PBE+D3(BJ) run on ReSSe (No. 187) finished: formation energy per atom = -0.23 eV/atom
MACE-MPA-0 (machine-learned potential) run on RhCo3Si4 (No. 146) finished: softest optical mode frequency at q = 0 (negative if unstable) = 137.7 cm-1
GGA-PBEsol run on Sc2InAlN4 (P4/mmm) finished: mean atomic volume = 11.0 Å^3/atom
r²SCAN run on MgBe2As2 (No. 164) finished: static ε_r = 17.9
WC run on TiMoN2 (No. 123), using the TiNbN2 cell parameters finished: DOS within ~0.2 eV of E_F = 0.621 states/eV per atom
rSCAN run on rutile titania (No. 136) finished: energy relative to the P3121 phase = -129.3 meV per atom
DFT-LDA run on Pb5C4Ge (No. 160) finished: crystallographic density D_x = 9.505 g/cm3, mean nearest-neighbor separation = 2.314 Å, cell parameter a = 3.793 Å, c = 48.66 Å, average Pb-site bond length (first coordination sphere) = 2.298 Å
GGA-PBE run on HfGe2SiO8 (No. 143), (0001) in-plane biaxial strain of +1.2% finished: m_e* = 0.72 m₀
MACE-MPA-0 (machine-learned potential) run on Sr2CuTl2O6 (Cmce), -1.6% uniaxial strain along [010] finished: total energy per atom referenced to zero strain = 1.087 meV per atom, applied uniaxial stress (σ > 0 for tension) = -1.440 GPa
GGA-PBE run on ScNi2Si3 (No. 139) finished: cell parameter a = 3.799 Å, c = 23.72 Å
r²SCAN run on thortveitite (Sc2Si2O7) (C2/m) finished: reciprocal of the direction-averaged inverse hole effective mass = 3.109 m₀
PBE+D3(BJ) run on ordered WS1.5Te0.5 (No. 26), uniaxial strain ε = -1.2% along [100] finished: softest optical mode frequency at q = 0 (negative if unstable) = 27.63 cm-1, average high-frequency dielectric constant = 13.00, static refractive index n(0) averaged over directions = 3.606